DFT results

We ran PBEsol on the neutral V_P defect (site 3 of 5) in ordered In0.4Al0.6P (space group Cm) (supercell size: 30 atoms) (remark: doubtful) and found that its net magnetic moment of the simulation cell (spin only) is 0.210 μ_B and its largest atomic spin magnetic moment is 0.012 μ_B.

We ran PET-OMAD-S+D3(BJ) (machine-learned potential) on Ga3AlIn2Te5Se (space group Cm) and found that its formation enthalpy is -0.3 eV/atom.

We ran vdW-DF-C09 on La2Sr2O5 (space group Cmce) (remark: doubtful) and found that its hole conductivity effective mass (directional harmonic mean) is 1.536 m_0.

When the (010) surface of ScHf3Pt2 (space group Pmc21) (8.1 Å film) is calculated with r2SCAN+SOC, the average DOS within approximately ±0.2 eV of the Fermi level is 0.975 states/eV per atom.

When the Sn_Al defect in AlAg7 (space group Fm-3m) (1-in-4 replacement) is calculated with HISS, the average DOS within approximately ±0.4 eV of the Fermi level is 0.192 states/eV per atom.

We ran PBEsol+D3(BJ) on AgSrBaSbO6 (space group I-4) and found that its VRH shear modulus G is 42.26 GPa, its VRH-averaged elastic modulus E is 114.2 GPa, its highest Γ-point phonon frequency of the simulation cell is 645.4 cm^-1, its Poisson's ratio from the Hill-averaged bulk and shear moduli is 0.351, its speed of sound (longitudinal, polycrystalline) is 5.266 km s⁻¹ and its vt (polycrystal) is 2.521 km s⁻¹.

We ran r2SCAN+SOC on the Pb_Ge defect (site 2 of 2) in CdAg4Ge2S7 (space group Cc) (1-in-4 replacement) (remark: doubtful: it includes the strain energy of another functional's geometry) and found that its energy of substitution is 1.1 eV.

We ran PBEsol on the Cr_Al defect in Al2Ti5C3 MAX phase (1-in-8 replacement) and found that its average DOS within approximately ±0.4 eV of the Fermi level is 0.437 states/eV per atom, its DOS spin polarization near EF is 3.94 %, its net magnetic moment of the simulation cell (spin only) is 3.744 μ_B and its largest atomic spin magnetic moment is 3.226 μ_B.

We ran LDA on the Ga_Cu defect in 3R-CuYO2 (1-in-13 replacement) (remark: doubtful: it includes the strain energy of another functional's geometry) and found that its energy of substitution is -0.2 eV.

When Nb2Se3Te (space group P-6m2) is calculated with r²SCAN, the average DOS within approximately ±0.4 eV of the Fermi level is 0.770 states/eV per atom.

When the (110) surface of BaScAuS3 (space group Cmcm) (11.3 Å film) is calculated with HSE06 (remark: doubtful: it includes the strain energy of another functional's geometry), the specific surface energy is 0.4 J m⁻².

We ran HSE06 on Ir substituting for Rh in a sheet of RhSbS3 (1 in 8) and found that its ionization potential (IP) is 5.5 eV.

When the Al_Zn defect (site 1 of 3) in Zn3HgCd3Te7 (space group R3m) (1-in-9 replacement) is calculated with AK13, the calculated widest band gap in the vicinity of the Fermi level is 0.883 eV and the calculated energy separation between the highest filled and lowest empty states is 0.000 eV.

When the neutral V_Ni defect in Al3Ni2PtCo2 (space group Cmmm) (32-site supercell, all Δμ = 0 relative to the elemental phases) is calculated with HSE06 (remark: doubtful: it includes the strain energy of another functional's geometry), the formation energy E_f is 0.8 eV.

We ran PBEsol on Cu substituting for In in In2S3 (space group R-3c) (1 in 12) and found that its energy of substitution is 2.4 eV.

We ran MACE-MPA-0 (machine-learned potential) on TaMn4Al3 (space group P4/mmm) (remark: without LO-TO splitting) and found that its ω_max(Γ) is 287 cm^-1.